- tetragonal Sc5IrIn4 (P4/mmm): MACE-MPA-0 (machine-learned potential) Hill-averaged shear modulus GH 35.97 GPa, Young's modulus E in the Hill approximation 92.29 GPa, elastic stiffness c11 111.5 GPa, elastic stiffness c12 38.12 GPa, elastic stiffness c13 62.10 GPa, elastic stiffness c33 89.65 GPa
- orthorhombic ScOBr (Pmmn): r2SCAN+D3(BJ) Hill-averaged shear modulus GH 25.24 GPa, Young's modulus E in the Hill approximation 62.09 GPa, νH 0.230
- Nb2Ir3Zn (P4/mmm): MACE-MPA-0 (machine-learned potential) Hill-averaged shear modulus GH 86.60 GPa, Young's modulus E in the Hill approximation 230.9 GPa, elastic stiffness c11 367.8 GPa, elastic stiffness c12 138.1 GPa, elastic stiffness c13 195.6 GPa, elastic stiffness c33 285.7 GPa
- tetragonal NbSbO5 (P4/nmm), at the lattice parameters of NbVO5: r²SCAN Hill-averaged shear modulus GH 37.13 GPa, Young's modulus E in the Hill approximation 101.5 GPa, elastic stiffness c11 191.4 GPa, elastic stiffness c12 125.0 GPa, elastic stiffness c13 103.2 GPa
- orthorhombic MgInF5 (Immm): GGA-PBEsol Hill-averaged shear modulus GH 29.53 GPa, Young's modulus E in the Hill approximation 78.88 GPa, νH 0.336, longitudinal acoustic velocity (polycrystalline average) 5.446 km s⁻¹, polycrystalline transverse sound velocity 2.708 km s⁻¹
- orthorhombic Cu2MnTiS4 (Fmm2), at the lattice parameters of Cu2MnZrS4: SevenNet-0+D3(BJ) (machine-learned potential) Hill-averaged shear modulus GH 17.53 GPa, Young's modulus E in the Hill approximation 47.93 GPa, νH 0.367, longitudinal acoustic velocity (polycrystalline average) 4.667 km s⁻¹, polycrystalline transverse sound velocity 2.141 km s⁻¹, Debye temperature ΘD from the average sound velocity 267.1 K
- tetragonal Mn2AgSnS4 (I-4): MACE-MPA-0 (machine-learned potential) Hill-averaged shear modulus GH 7.81 GPa, Young's modulus E in the Hill approximation 22.24 GPa, νH 0.423, longitudinal acoustic velocity (polycrystalline average) 3.805 km s⁻¹, polycrystalline transverse sound velocity 1.387 km s⁻¹, Debye temperature ΘD from the average sound velocity 163.2 K
- Ca2PtO4 (Cmmm): MACE-MPA-0 (machine-learned potential) Hill-averaged shear modulus GH 47.82 GPa, Young's modulus E in the Hill approximation 123.1 GPa, νH 0.287, longitudinal acoustic velocity (polycrystalline average) 5.393 km s⁻¹, polycrystalline transverse sound velocity 2.945 km s⁻¹, Debye temperature ΘD from the average sound velocity 400.1 K
- trigonal InGaPSb (P3m1): BEEF-vdW Hill-averaged shear modulus GH 27.70 GPa, Young's modulus E in the Hill approximation 69.70 GPa, elastic stiffness c11 89.17 GPa, elastic stiffness c12 32.24 GPa, elastic stiffness c13 20.45 GPa, elastic stiffness c33 107.7 GPa
- In6NP4As (P3m1): GFN1-xTB (tight binding) Hill-averaged shear modulus GH 20.70 GPa, Young's modulus E in the Hill approximation 56.00 GPa, elastic stiffness c11 94.63 GPa, elastic stiffness c12 47.70 GPa, elastic stiffness c13 43.04 GPa, elastic stiffness c33 115.2 GPa
- tetragonal WCr2PtP (P4/mmm): MACE-MPA-0 (machine-learned potential) Hill-averaged shear modulus GH 80.48 GPa, Young's modulus E in the Hill approximation 205.9 GPa, ω_max(Γ) of the simulation cell 639.4 cm^-1, νH 0.279
- InAl3BAs5 (R3m): GGA-PBEsol Hill-averaged shear modulus GH 36.26 GPa, Young's modulus E in the Hill approximation 93.32 GPa, elastic stiffness c11 118.7 GPa, elastic stiffness c12 49.19 GPa, elastic stiffness c13 41.36 GPa, elastic stiffness c33 159.1 GPa